## amorphous Al2O3 with 7.2 OH per nm², reaction CHO2* + H* → H2 + CO2* at a full inhibitor layer of HCOOH (bound by HCOOH + OH* → CHO2* + H2O; 4.5 per nm²), 1.11 nm² cell
HSE06-D3(BJ)//r2SCAN+rVV10 results
remark: r2SCAN+rVV10 missed its lab check on layers' densities and losses; one patch of a glass that a learned potential made; the slab has a lower form
maximum activation energy from any minimum along the reaction path: 2.27 eV